compound & symmetry & theory & result \\
\hline
Co2Ni3Be4Si2 & Immm & r²SCAN & shear elastic modulus 112 GPa; Young modulus 278 GPa \\
FeCo$_{3}$N$_{4}$ & P$\bar{4}$3m, #215 & r²SCAN & bulk modulus B$_{0}$ 193 GPa \\